First-principles data

When I4/mmm Th2N2Te(103) on F-43m InP(110) is calculated with r2SCAN+rVV10, the work of separation is 0.920 J m⁻², the shortest distance across the interface is 1.75 Å and the dipole potential step across the interface is -1.25 eV.
We ran r2SCAN+rVV10 on cubic ZnGa₂O₄(100) on orthorhombic MoO₃(100) and found that its work of separation is 0.654 J m⁻², its shortest distance across the interface is 1.85 Å and its dipole potential step across the interface is 0.131 eV.
When cubic NbO(100) on cubic TiN(100) is calculated with r2SCAN+rVV10, the work of separation is 4.21 J m⁻², the shortest distance across the interface is 2.15 Å and the CPD is 0.589 eV.
When P-6m2 InSe(0001) on Fm-3m ZrO2(111) is calculated with r2SCAN+rVV10, the work of separation is 0.270 J m⁻², the shortest distance across the interface is 3.20 Å and the dipole potential step across the interface is -0.0499 eV.
We ran r2SCAN+rVV10 on cubic TiN(100) on rhombohedral TlBiS₂(10-14) (remark: this method failed a lab check: work of separation) and found that its work of separation is 1.05 J m⁻².
We ran r2SCAN+rVV10 on Fd-3m Si(110) on I-42d CuGaS2(103), fit 4 and found that its work of separation is 1.79 J m⁻², its shortest distance across the interface is 2.14 Å and its dipole potential step across the interface is -0.469 eV.
When Ir(111) bonded to rutile-structured TiO₂(101) is calculated with r2SCAN+rVV10 (remark: this method failed a lab check: a work of adhesion's change between two substrates), the work of separation is 1.40 J m⁻², the work of adhesion (capped at twice the metal surface energy) is 1.40 J m⁻² and the contact angle is 121 degrees.
We ran r2SCAN+rVV10 on monoclinic HgCdO₂(100) on tetragonal SrHBr(001) and found that its work of separation is 0.380 J m⁻², its shortest distance across the interface is 2.80 Å and its dipole potential step across the interface is -0.214 eV.
When tetragonal CoPt(101) on cubic Na₂Te(111) is calculated with r2SCAN+rVV10 (remark: this method failed a lab check: work of separation), the work of separation is 0.654 J m⁻².
When cubic Ra(110) on hexagonal Ti₂AlN(0001) is calculated with r2SCAN+rVV10, the work of separation is 1.74 J m⁻², the shortest distance across the interface is 3.19 Å and the CPD is -2.51 eV.
When orthorhombic CaNb₂O₄(100) on cubic SrS(100) is calculated with r2SCAN+rVV10, the work of separation is 0.331 J m⁻², the shortest distance across the interface is 2.83 Å and the dipole potential step across the interface is 1.48 eV.
When orthorhombic SrRuO₃(010) on cubic HfW₂(100) is calculated with r2SCAN+rVV10, the work of separation is 6.42 J m⁻², the shortest distance across the interface is 1.99 Å and the CPD is 0.755 eV.